Calculated properties

Sr8Mn2FeN8 (010) in C2/m, Sr8Mn2FeN8-terminated, with Sr8Mn2FeN8 beneath
functional: r²SCAN
tensile surface stress averaged over directions: 0.9 N/m

YSc3O (100) in P2_1/c, Y-terminated, with Sc beneath
functional: r²SCAN
tensile surface stress averaged over directions: 1.7 N/m

L10 NiPt (100) in P4/mmm, terminated by a half-occupied layer of Ni, with Pt beneath
functional: r²SCAN
tensile surface stress averaged over directions: 1.7 N/m

WGe2 in I4/mmm, (001) surface, ending in Ge over W
functional: r²SCAN
tensile surface stress averaged over directions: 2.5 N/m

CaPtSn (101) in Pnma, Ca-terminated, with Pt, Ca and Sn beneath
functional: r²SCAN
tensile surface stress averaged over directions: 0.7 N/m

alpha-LaS2 (001), LaS-terminated, with S beneath
functional: r²SCAN
tensile surface stress averaged over directions: -0.3 N/m

perovskite SrBiO3 (010), O-terminated, with O and SrO beneath
functional: r²SCAN
tensile surface stress averaged over directions: -0.2 N/m

Y2Ir3Si5 in Ibam, (010) surface, ending in Si over Ir
functional: r²SCAN
tensile surface stress averaged over directions: 1.3 N/m